First-principles data

formula	case	functional	result
transition state of the gas-phase ligand exchange Sb(N(CH3)2)3 + AlH3 → SbH(N(CH3)2)2 + AlH2(N(CH3)2)	singlet path	ωB97X-D3(BJ)	Al-N distance (forming bond) 1.89 Å; BO_Mayer(Al–N) of the forming bond 0.73
the second intermediate in the aqueous oxidation of the Al-N bond of AlCl2(H2O)-NH2 (a cluster model of AlN) by Br2	3 further explicit waters, etchant at 1 mol/L, multistep oxidation; at this point: with the bond whole and no new group other than water on the metal after the oxidant has split	B3LYP-D4/C-PCM	Al–N_LG distance (LG: leaving group) 2.078 Å